Simulation summary

At the DFT-HSE06 level, a neutral P vacancy (site 2 of 3) in Ga2Al2NP3 (space group P1) (32-atom cell, from the pure elements) (remark: doubtful: it includes the strain energy of another functional's geometry) shows an E_form of 2.99 eV.
At the PET-OMat-S (machine-learned potential) level, a neutral vacant H site (VH) (5-fold site) in GdH3 (gadolinium trihydride) (space group #165) (24-atom cell, Gd-rich) shows an E_form of -0.22 eV.
According to DFT-HSE06, a neutral vacant Ge site (VGe) in Zr3GeN2 (space group #194) (36-atom cell, from the pure elements) (remark: doubtful: it includes the strain energy of another functional's geometry) has an E_form of 2.54 eV.
According to r2SCAN+rVV10, a neutral vacant Y site (VY) (site 2 of 2) in YScAlN3 (space group #156) (48-atom cell, from the pure elements) (remark: doubtful: it includes the strain energy of another functional's geometry) has an E_form of 8.69 eV.